DFT results

[r²SCAN ΔSCF on r²SCAN+rVV10 geometries] pristine (010) facet of Pnma NiSi (smallest lattice constant b), surface Ni atom (bonded to 3 Si, and to O of the adsorbate; level with the adsorbate-free surface's top heavy atom; one of 2 alike) beside reacted O3 (split into O (on Si) and 2 × O (on Ni and Si)), surface coverage 0.89 nm⁻² (remark: its lab check passed, but had no case like this; the thin slab distorts; the surface is metastable, as it has a lower form; other products may be lower): core-level Ni 2p3/2 binding-energy shift (relative to the substrate's own line) = -1.22 eV, initial-state part of the Ni 2p3/2 shift (relative to the substrate's own line) = -1.03 eV, final-state (screening) part of the Ni 2p3/2 shift (relative to the substrate's own line) = -0.19 eV